Calculated properties

diplatinum silicide (I4/mmm), shear plane (010), shear direction [100], remaining stresses zero / r2SCAN / lowest phonon frequency (over a small supercell's wavevectors without the translations, negative if imaginary, at 3.9% shear strain): 2.23 THz
RuSi (Pm-3m), in biaxial tension in (110), equal strains in the plane, free along its normal / r2SCAN (remark: run without spin, though a magnetic state lies lower at the highest stress; past the first instability in r2SCAN) / lowest phonon frequency (over a small supercell's wavevectors without the translations, negative if imaginary, at 6% biaxial strain): -2.75 THz / lowest phonon frequency (over a small supercell's wavevectors without the translations, negative if imaginary, at 10% biaxial strain): -5.43 THz
NiAl (Pm-3m), under a constant hydrostatic pressure of 8 GPa, in tension along [100], other stresses relaxed, stress and strain counted from the hydrostatic state / r2SCAN (remark: past the first instability in r2SCAN) / lowest phonon frequency (over a small supercell's wavevectors without the translations, negative if imaginary, at 37.5% tensile strain): 2.28 THz
cobalt aluminide (Pm-3m), shear plane (123), shear direction [-1-11], remaining stresses zero / r2SCAN / lowest phonon frequency (over a small supercell's wavevectors without the translations, negative if imaginary, at 21% shear strain): 3.03 THz
tin dioxide (P42/mnm), rutile-type, [001] shear of (010) planes, otherwise stress-free / r2SCAN / lowest phonon frequency (over a small supercell's wavevectors without the translations, negative if imaginary, at 38.5% shear strain): 0.71 THz
germanium telluride (R3m), polar rhombohedral phase, uniaxial tensile stress along [10-1-1], lateral stresses relaxed / r2SCAN / lowest phonon frequency (over a small supercell's wavevectors without the translations, negative if imaginary, at 8.8% tensile strain): 0.88 THz